compound; symmetry; case; functional; remark; result; expt.
NbTaO5; Pmm2, #25; -1% uniaxial strain along [001]; GGA-PBE; -; "longest Ta bond length in the first coordination shell 2.222 Å; average Poisson strain 0.163 %"; -
GeSi2O6; C2, #5; +3% biaxial strain in the (001) plane; GGA-PBEsol; -; calculated bandgap energy 4.58 eV; -
Hg2Pr; P6/mmm, #191; -; r²SCAN; "not the ground state; without LO-TO splitting"; highest optical phonon frequency at Γ 133 1/cm; -
LiH2OI; Cmcm; -; GGA-PBEsol; doubtful; hole effective mass (harmonic mean over directions) 0.770 m₀; -
Cd2LaSbO6; R-3; -; HSE06@PBE; -; calculated min. direct gap 3.541 eV; -
CuAuSn8; C222; -; SevenNet-0 (machine-learned potential); -; frequency of the lowest Γ-point optical mode (negative values denote imaginary frequencies) 20.04 1/cm; -
ordered Hf0.5Zr0.5O2; P-4m2, #115; -1.6% uniaxial strain along [110]; GGA-PBE; -; ε_s 91.1; Hf0.5Zr0.5O2 (alloy): static permittivity 61 (10 nm film, 1 kHz, zero bias, oxygen-deficient (0.1 s ozone dose), mixed orthorhombic/tetragonal, small-signal capacitance)
InAuSe2; P3m1, #156; -; GGA-PBE; doubtful; mean Fermi velocity ⟨v_F⟩ 3.420 10⁵ m/s; -
Ba3AsPO8; R3m, #160; +4.5% uniaxial strain along [0001], other dimensions held; PBEsol+D3; -; conduction-band effective mass 0.47 m₀; -
rock-salt VC; Fm-3m; -; GGA-PBEsol; -; "DOS near E_F (about ±0.2 eV) 0.541 states/eV per atom; mean Fermi velocity ⟨v_F⟩ 4.830 10⁵ m/s; VRH shear modulus G 226.8 GPa; Young's modulus (Voigt–Reuss–Hill average) 553.5 GPa; elastic constant C11 706.0 GPa; elastic constant C12 141.5 GPa"; shear modulus 159 GPa, Young's modulus 431 GPa (cubic face-centered)
marcasite iron disulphide; Pnnm, #58; -1.6% uniaxial strain along [001]; PW91; -; calculated min. direct gap 1.320 eV; -
NbMoN2; P3m1, #156; at 10 GPa; LDA; -; calculated bandgap energy 0.00 eV; -